First-principles data

crystal, symmetry, system, functional, remark, formation energy per atom [eV/atom]
IrCoAgAl, #216, -, r2SCAN, doubtful: it includes the strain energy of another functional's geometry, -0.01
HfWN2, #174, -, r2SCAN, -, -1.20
TiCoNi2Al2, #38, -, AM05, -, -0.57
SnTa2S4Se2, -, sheet, PBEsol, -, -0.72